Computed values

DFT-r2SCAN run on monoclinic La2Mn2C3 in No. 12 finished: ⟨q_Bader⟩(La) = 1.50 e, ⟨q_Bader⟩(Mn) = 0.82 e, ⟨q_Bader⟩(C) = -1.55 e
r²SCAN+rVV10 run on BaPd2Sb2 in I4/mmm finished: Sb 5p electron count per atom (filled states) = 3.7, occupied Sb 5p band center relative to the Fermi level = -3.16 eV
DFT-r2SCAN run on orthorhombic Pd3CuGe2 in No. 72 finished: E_f = -0.3 eV/atom
DFT-r2SCAN run on CaInTaO5 in C2/c finished: CBM effective mass = 0.53 m_e
DFT-r2SCAN run on tetragonal V4Ir5Ga in No. 123 finished: zz component of the Ga electric-field-gradient tensor in its principal axis system = -2.87 ×10²¹ V/m², Ga-site field-gradient asymmetry parameter = 0.00, absolute value of eQV_zz/h at the gallium nucleus = 11.9 MHz, highest Ga NQR frequency = 5.93 MHz
DFT-r2SCAN run on tetragonal BaFe8As4 in No. 87 finished: absolute value of eQV_zz/h at the arsenic nucleus = 36.5 MHz, highest As NQR frequency = 20.3 MHz
r²SCAN+rVV10 run on ZnInGaTe3S in P1 finished: elastic modulus c44 = 30.1 GPa, elastic modulus c55 = 29.4 GPa, elastic modulus c66 = 26.5 GPa, elastic modulus c14 = -0.4 GPa, elastic modulus c15 = 5.7 GPa, elastic modulus c16 = 3.5 GPa
DFT-r2SCAN run on orthorhombic Y2Zn2In in No. 65 finished: calculated VBM–CBM gap = 0.0 eV